formula	space group	system	theory	remark	charge-state transition level (2+/0) referenced to the VBM [eV]	charge-state transition level (2+/0) under the CBM [eV]	charge-state transition level (0/2−) referenced to the VBM [eV]	charge-state transition level (0/2−) under the CBM [eV]
zinc telluride	#186	tellurium vacancy (V_Te), site 2b at 1/3 2/3 0.84	hybrid DFT (HSE06)	further charges may be stable	0.90	1.43	1.65	0.68